antipolar Pbca HfO₂ (001) slab in vacuum (4 cation layers), Miller indices referred to a 10.0 × 5.2 × 5.0 Å cell, clean surface
functional: r2SCAN+rVV10
remark: not checked against measurements; the k-mesh can miss a band edge
ionisation energy I (mean of top and bottom faces): 6.36 eV
E_vac − E_CBM averaged over both faces: 1.81 eV
calculated band gap Eg (counting any surface states): 4.5 eV